Calculated properties

| crystal | space group | method | remark | result |
|---|---|---|---|---|
| La2Pt4AuGa3 | P-4m2, No. 115 | DFT (r2SCAN) | - | zz component of the Au electric-field-gradient tensor in its principal axis system -2.61 ×10²¹ V/m²; EFG asymmetry parameter η at the Au site 0.00 |
| RbFeS2 | Immm, No. 71 | r2SCAN with spin–orbit coupling | - | Fe orbital moment for magnetization along the c axis 0.033 μB; orbital moment μL of Fe for b-axis magnetisation 0.031 μB |
| Rh3PtGa4 | I4/mmm, No. 139 | DFT (r2SCAN) | - | zz component of the Pt electric-field-gradient tensor in its principal axis system -3.62 ×10²¹ V/m²; EFG asymmetry parameter η at the Pt site 0.00 |
| P-4m2 AlGaAs2(001) [zincblende (100)] on I-42d ZnSnAs2(100), fit 4 | - | r2SCAN+rVV10 with HSE06 band edges | not checked against measurements | valence-band edge of the film above that of the substrate -0.41 eV; conduction-band edge of the film above that of the substrate 0.70 eV |